Relaxed structures from a DFT study of an ordered alloy with Y on 1 of 6 Al sites in AlN (P63mc); wurtzite structure, neutral Al5YN6 cell of symmetry P31m, in shear on (10-10) along [-12-10]

They can include metastable forms, forms that only their symmetry keeps from distorting, and reference structures, such as a clean host or a free molecule. Many lattices were held, and may come from another functional.

The crystal with its guest (Al5YN6), relaxed in r2SCAN with the lattice free:
{"group": "P31m", "cell": {"a": 5.593, "c": 5.064}, "sites": [["Al", "2b", "1/3", "2/3", 0.9953], ["Al", "3c", 0, 0.3503, 0.5007], ["N", "1a", 0, 0, 0.4432], ["N", "2b", "1/3", "2/3", 0.3719], ["N", "3c", 0, 0.3875, 0.8699], ["Y", "1a", 0, 0, 0.9724]]}
